Q: What does PBEsol give for Fe4Hf5Mn (space group P4/mmm, tetragonal)?
A: The elastic constant C13 is 97.86 GPa, the elastic constant C33 is 357.1 GPa, the elastic constant C44 is 65.11 GPa, the Poisson's ratio νH in the Hill approximation is 0.299, the longitudinal wave speed cL in a polycrystal is 4.781 km s⁻¹ and the vt (polycrystal) is 2.559 km s⁻¹.

Q: What does PBEsol give for Fe3Ga2 (space group R-3m)?
A: The elastic constant C13 is 89.78 GPa, the elastic constant C33 is 287.7 GPa, the elastic constant C44 is 53.99 GPa, the highest spin moment of any atom is 2.258 Bohr magnetons, the Poisson's ratio νH in the Hill approximation is 0.337 and the longitudinal wave speed cL in a polycrystal is 5.376 km s⁻¹.

Q: What does PBEsol give for CsLiTlBi (space group R3m)?
A: The elastic constant C13 is 10.46 GPa, the elastic constant C33 is 22.06 GPa, the elastic constant C44 is 9.63 GPa, the Poisson's ratio νH in the Hill approximation is 0.274, the longitudinal wave speed cL in a polycrystal is 2.139 km s⁻¹ and the vt (polycrystal) is 1.194 km s⁻¹.

Task: estimate the optB88-vdW result for Hf2CN4 (space group P-3m1).
Answer: elastic constant C13 118.4 GPa, elastic constant C33 334.0 GPa, elastic constant C44 14.36 GPa, Poisson's ratio νH in the Hill approximation 0.412, longitudinal wave speed cL in a polycrystal 5.157 km s⁻¹ and vt (polycrystal) 1.996 km s⁻¹

Q: What does PBEsol give for Ga3MnNi2 (space group P4/mmm, tetragonal)?
A: The elastic constant C13 is 151.5 GPa, the elastic constant C33 is 188.0 GPa, the elastic constant C44 is 99.13 GPa, the highest spin moment of any atom is 2.243 Bohr magnetons, the Poisson's ratio νH in the Hill approximation is 0.331 and the longitudinal wave speed cL in a polycrystal is 5.380 km s⁻¹.

Task: estimate the vdW-DF2 result for CsRhSe2 (space group P-3m1, trigonal).
Answer: elastic constant C13 25.15 GPa, elastic constant C33 79.61 GPa, elastic constant C44 21.32 GPa, Poisson's ratio νH in the Hill approximation 0.271, longitudinal wave speed cL in a polycrystal 3.650 km s⁻¹ and vt (polycrystal) 2.044 km s⁻¹

Q: What does PBEsol give for SrMg2Rh (space group R3m)?
A: The elastic constant C13 is 22.60 GPa, the elastic constant C33 is 49.42 GPa, the elastic constant C44 is 16.34 GPa, the Poisson's ratio νH in the Hill approximation is 0.315, the longitudinal wave speed cL in a polycrystal is 3.966 km s⁻¹ and the vt (polycrystal) is 2.060 km s⁻¹.

Q: What does PBEsol give for GaNbPd (space group I4mm, tetragonal)?
A: The elastic constant C13 is 156.5 GPa, the elastic constant C33 is 251.1 GPa, the elastic constant C44 is 111.8 GPa, the Poisson's ratio νH in the Hill approximation is 0.319, the longitudinal wave speed cL in a polycrystal is 5.441 km s⁻¹ and the vt (polycrystal) is 2.804 km s⁻¹.

Task: estimate the r2SCAN result for MnNi3Zn2 (space group P-3m1).
Answer: elastic constant C13 77.49 GPa, elastic constant C33 337.4 GPa, elastic constant C44 64.14 GPa, highest spin moment of any atom 3.728 Bohr magnetons, Poisson's ratio νH in the Hill approximation 0.302 and longitudinal wave speed cL in a polycrystal 5.561 km s⁻¹

Task: estimate the PBEsol result for AlNbNi2 (space group P4/mmm, tetragonal).
Answer: elastic constant C13 160.2 GPa, elastic constant C33 267.2 GPa, elastic constant C44 133.3 GPa, Poisson's ratio νH in the Hill approximation 0.307, longitudinal wave speed cL in a polycrystal 6.319 km s⁻¹ and vt (polycrystal) 3.336 km s⁻¹

Q: What does PBEsol give for BaTa2O6 (space group P-31m)?
A: The elastic constant C13 is 52.20 GPa, the elastic constant C33 is 93.34 GPa, the elastic constant C44 is 30.85 GPa, the Poisson's ratio νH in the Hill approximation is 0.324, the longitudinal wave speed cL in a polycrystal is 4.540 km s⁻¹ and the vt (polycrystal) is 2.317 km s⁻¹.

Task: estimate the LDA result for As2STe2 (space group R-3m, rhombohedral).
Answer: elastic constant C13 22.62 GPa, elastic constant C33 42.95 GPa, elastic constant C44 19.01 GPa and Poisson's ratio νH in the Hill approximation 0.238